AlCrSi in P4/nmm
functional: DFT (r2SCAN)
magnetic moment: 0.0 Bohr magnetons per atom

MoTl<sub>3</sub>Cl<sub>5</sub> in Cmcm
functional: r2SCAN+U+rVV10
magnetic moment: 0.0 Bohr magnetons per atom

Sc<sub>2</sub>RaSe<sub>4</sub> in Pnma
functional: r2SCAN+rVV10
magnetic moment: 0.0 Bohr magnetons per atom

CuMnThGe<sub>2</sub> in I-4m2
functional: DFT (r2SCAN)
magnetic moment: 0.7 Bohr magnetons per atom

NiCrSi<sub>2</sub> in P2<sub>1</sub>
functional: DFT (PBE)
magnetic moment: 0.0 Bohr magnetons per atom

Cu<sub>2</sub>Cs<sub>3</sub>O<sub>5</sub> in C2/m
functional: DFT (r2SCAN)
remark: the magnetic order is undecided
magnetic moment: 0.0 Bohr magnetons per atom

InZr<sub>6</sub>Sc in P-6m2
functional: DFT (r2SCAN)
magnetic moment: 0.0 Bohr magnetons per atom

HfBi<sub>2</sub>O<sub>4</sub>Se in Pc
functional: r2SCAN+rVV10
magnetic moment: 0.0 Bohr magnetons per atom

Ba2HgWO6 in I4/m
functional: hybrid DFT (HSE06)
magnetic moment: 0.0 Bohr magnetons per atom

MgCuLaS<sub>3</sub> in Cmcm
functional: r2SCAN+rVV10
magnetic moment: 0.0 Bohr magnetons per atom

CaAgCuF6 in R-3
functional: DFT (r2SCAN)
magnetic moment: 0.0 Bohr magnetons per atom

BiAsTeS2 in P21/c
functional: r2SCAN+D4
magnetic moment: 0.0 Bohr magnetons per atom

Ra2SrUO6 in P21/c
functional: DFT (r2SCAN)
magnetic moment: 0.0 Bohr magnetons per atom

Cr<sub>2</sub>NaO<sub>4</sub> in Imma
functional: r2SCAN+U
magnetic moment: 0.7 Bohr magnetons per atom

AgCsBrCl<sub>2</sub> in I4/mmm
functional: r2SCAN+rVV10
magnetic moment: 0.0 Bohr magnetons per atom

TaTi<sub>2</sub>GaO<sub>8</sub> in Pmmm
functional: DFT (r2SCAN)
magnetic moment: 0.0 Bohr magnetons per atom

C7H5N3S2 in P1
functional: PBE+D3
magnetic moment: 0.0 Bohr magnetons per atom

CdCu<sub>6</sub>O<sub>8</sub> in Fm-3m
functional: DFT (r2SCAN)
remark: the magnetic order is undecided
magnetic moment: 0.1 Bohr magnetons per atom

vacancy-ordered double perovskite rubidium hexachloroplatinate in Fm-3m
functional: DFT (PBE)
magnetic moment: 0.0 Bohr magnetons per atom

MnCa<sub>2</sub>SbO<sub>6</sub> in P-1
functional: r2SCAN+U
magnetic moment: 0.4 Bohr magnetons per atom

WVBa<sub>2</sub>O<sub>6</sub> in Fm-3m
functional: r2SCAN+U
magnetic moment: 0.0 Bohr magnetons per atom

Cu<sub>3</sub>La<sub>3</sub>As<sub>4</sub> in I-43d
functional: r2SCAN+rVV10
magnetic moment: 0.0 Bohr magnetons per atom

GaAgCs<sub>2</sub>F<sub>6</sub> in R-3m
functional: r2SCAN+rVV10
magnetic moment: 0.0 Bohr magnetons per atom

GaInS<sub>2</sub> in P6<sub>3</sub>mc
functional: rev-vdW-DF2
magnetic moment: 0.0 Bohr magnetons per atom

NiMg<sub>2</sub>Y in Cmcm
functional: DFT (PBE)
magnetic moment: 0.0 Bohr magnetons per atom

PrLiO<sub>2</sub> in I4/mcm
functional: DFT (r2SCAN)
remark: 4f moments left out
magnetic moment: 0.0 Bohr magnetons per atom

Li4Ba3Cu2S6 in I4/mmm
functional: DFT (r2SCAN)
magnetic moment: 0.0 Bohr magnetons per atom

ZnMnSrGe<sub>2</sub> in I-4m2
functional: DFT (r2SCAN)
magnetic moment: 0.8 Bohr magnetons per atom

LaLuSc2O6 in P21/m
functional: DFT (r2SCAN)
magnetic moment: 0.0 Bohr magnetons per atom

V<sub>2</sub>Li<sub>3</sub>O<sub>5</sub> in C2/m
functional: DFT (r2SCAN)
magnetic moment: 0.0 Bohr magnetons per atom

VTa<sub>2</sub>Ge<sub>6</sub> in C222
functional: DFT (r2SCAN)
magnetic moment: 0.0 Bohr magnetons per atom

Pb6Mg2Ge11O30 in R-3
functional: r2SCAN+rVV10
magnetic moment: 0.0 Bohr magnetons per atom